Simulation summary

r²SCAN ΔSCF on r²SCAN+rVV10 geometries predicts that an O atom (bonded to H and C, and to Zn of the surface; donating an H bond to O) of intact adsorbed hexafluoroacetylacetone (enol) on hydroxylated (0001) surface of wurtzite ZnO with 5.6 bridging OH groups per nm² (θ = 0.92 nm⁻²) (remark: not checked against measurements; the slab has an unscreened polarization field; a bond of the surface opens) has a core-level O 1s binding-energy shift relative to O bonded to H and C in gaseous Hhfac of -4.45 eV, an initial-state part of the O 1s shift (relative to O bonded to H and C in gaseous Hhfac) of -2.82 eV and a final-state (screening) part of the O 1s shift (relative to O bonded to H and C in gaseous Hhfac) of -1.63 eV.
PBEsol ΔSCF on HSE06 geometries predicts that an O atom (bonded to 3 Si at 1.80 to 1.90 Å; 2.6 Å from the defect's centre; 0.4 Å into the 4H-SiC from the interface at the C face (000-1) of 4H-SiC) at a Si vacancy (charge +1; spin moment 1 μB; 1.4 Å into the 4H-SiC from the interface at the C face (000-1) of 4H-SiC) in a stack of SiO2 on the (0001) and (000-1) surfaces of 4H-SiC (remark: atoms' shifts narrowly missed their lab check; one small model of the interface; the mean of any spin-split line; atoms move off their sites) has an O 1s chemical shift relative to the same atom in the absence of the defect of 1.65 eV.